Calculated properties

* thermal ALD of NiSi on Ni/Si-terminated NiSi(010) (axes b < a < c) from Ni(acac)2, then Si3H8, doses: 10 Pa for 2 s then 100 Pa for 10 s, with 5 s purges, acac: acetylacetonate: a mean-field microkinetic model on RPBE//rev-vdW-DF2 (worse than guessing on published processes) (remark: this model missed its lab check; may include a sideways shift of the top layer, which this method favours; the precursor already loosens a ligand as it lands; the model has no sink for the precursor's carbon, so any that stays limits growth; saturation is unsure, as dense layers rebuild the surface; no growth of NiSi, with solid SiO2 favoured; that may be false, as this functional puts deposition too far uphill) net Ni deposition per ALD cycle at 200 °C 0.00 atoms/nm², net Si deposition per ALD cycle at 200 °C 0.044 atoms/nm², net Ni deposition per ALD cycle at 300 °C 0.00 atoms/nm², net Si deposition per ALD cycle at 300 °C 0.00 atoms/nm²
* NiSi2 deposition on silicon-terminated NiSi2(111) by thermal ALD with alternating exposures to Ni(C5H7O2)2 (first) and SiH3N(CH3)2, doses: 10 Pa for 2 s then 100 Pa for 10 s, with 5 s purges, acac: acetylacetonate: a mean-field microkinetic model on rev-vdW-DF2 (worse than guessing on published processes) (remark: this model missed its lab check; the model has no sink for the precursor's carbon, so any that stays limits growth; saturation is unsure, as dense layers rebuild the surface; no growth of NiSi2, with solid SiO2 favoured; that may be false, as this functional puts deposition too far uphill) net Ni deposition per ALD cycle at 100 °C 0.0050 atoms/nm²
* NiCl2/N2H4 thermal ALD process for Ni on Ni(111), doses: 10 Pa for 2 s then 100 Pa for 10 s, with 5 s purges: a mean-field microkinetic model on r²SCAN+rVV10//rev-vdW-DF2 (worse than guessing on published processes) (remark: this model missed its lab check; growth may be false or begin too cold, as the functionals may put it too far downhill; saturation is unsure, as dense layers rebuild the surface; no growth of Ni, with solid Ni3N (which is unstable to its elements at 300 °C, and so stands for an impure film) favoured) net Ni deposition per ALD cycle at 100 °C 0.00 atoms/nm²